Computed values

the reactant complex of the gas-phase protolysis Nb(NH2)Cl4 + NH3 → Nb(NH2)2Cl3 + HCl, singlet; PBE0-D3(BJ)//ωB97X-D3(BJ) (remark: not checked against measurements); enthalpy at 298 K relative to the separated reactants: -84.3 kJ/mol
a-InGaO (In:Ga = 1:5), O atom (bonded to 3 Ga; to 2 Ga without the defect; 3.55 Å from the defect) at an O vacancy (charge +2; the missing O was bonded to 3 Ga; nearest metals Ga at 1.4 Å, Ga at 2.2 Å, Ga at 2.4 Å, Ga at 3.4 Å and Ga at 3.5 Å); HSE06 on r2SCAN geometries (remark: such values missed their lab check; a learned potential made the glass; the structure isn't a minimum in HSE06; includes a lasting rearrangement of the glass); quadrupole coupling C_Q of ¹⁷O: 5.06 MHz
OH/4H-SiC(0001) (1 ML, Si on-top sites), band of the antisymmetric deformation of CH3 bonded to N (mixed with the umbrella of CH3 bonded to N; 12 modes per cell) at the reacting site after the step O-H* + Hf(NMe2)4 → O-Hf(NMe2)3* + HNMe2, 1.0 nm² cell; rev-vdW-DF2 (remark: an idealized termination; the product may have lower forms); harmonic wavenumber (intensity-weighted mean): 1449 cm-1
amorphous 3:1:1 indium-gallium-zinc oxide, O atom (of a hydroxyl; neighbours Zn at 2.02 Å (which has 4 O), In at 2.19 Å (6 O), In at 2.35 Å (6 O); H at 0.990 Å; 0.99 Å from the defect) at interstitial H (charge +1; as a hydroxyl; nearest metals Zn at 2.3 Å, In at 2.6 Å, In at 2.6 Å, In at 2.6 Å and In at 3.0 Å); DFT-r2SCAN (remark: not checked against measurements; a learned potential made the glass; the structure isn't a minimum in HSE06; includes a lasting rearrangement of the glass; without the cell's charged background, about 0.2 eV higher per unit of positive charge; with the core hole its sign may differ); initial-state O 1s binding-energy shift (relative to its element's mean in the defect-free film): 1.28 eV; initial-state O 1s binding-energy shift (relative to the same atom without the defect): 1.22 eV